Q: What does r2SCAN give for the (103) surface of CrCoAl2 in P4/mmm, #123?
A: The surface energy is 1.98 J m-2.

Task: estimate the r2SCAN result for the (201) surface of Rh7IrAl8 in P4/mmm, #123.
Answer: surface energy 2.24 J m-2

Q: What does PBEsol give for the (20-21) surface of AcCoNi4 in P-6m2, #187?
A: The surface energy is 1.84 J m-2.

Task: estimate the r2SCAN result for the (11-1) surface of ordered Be2GaGe1.5Si0.5N5 in C2, #5 (remark: may be polar).
Answer: surface energy 2.55 J m-2

Q: What does r2SCAN give for the (110) surface of TaRuAs in Pnma, #62?
A: The surface energy is 1.73 J m-2.

Q: What does r2SCAN give for the (11-1) surface of V3MnC2 in Pc?
A: The surface energy is 2.56 J m-2.

Task: estimate the r2SCAN result for the (0001) surface of MnFeGe in P-3m1, #164.
Answer: surface energy 1.18 J m-2

Q: What does r2SCAN give for the (110) surface of W2Mo2CH2 in Pbam, #55?
A: The surface energy is 2.84 J m-2.

Q: What does r2SCAN+rVV10 give for the (11-24) surface of BaAuP in P6_3/mmc, #194?
A: The surface energy is 0.80 J m-2.

Task: estimate the r2SCAN result for the (103) surface of Na2Li2AgCl5 in Immm.
Answer: surface energy 0.24 J m-2

Q: What does r2SCAN give for the (100) surface of CaCo4N4 in I4/m, #87?
A: The surface energy is 0.81 J m-2.

Q: What does r2SCAN give for the (120) surface of Fe2As in Amm2, #38?
A: The surface energy is 0.64 J m-2.

Task: estimate the r2SCAN result for the (111) surface of NaSbO3 in Fd-3m (remark: may be polar).
Answer: surface energy 1.76 J m-2

Q: What does r2SCAN give for the (110) surface of K2MgPb in Cmcm, #63?
A: The surface energy is 0.29 J m-2.

Task: estimate the r2SCAN result for the (10-10) surface of AgCuAl2O4 in P-6m2, #187.
Answer: surface energy 1.09 J m-2

Task: estimate the r2SCAN result for the (110) surface of cubic K2SiH6 in Fm-3m.
Answer: surface energy 0.25 J m-2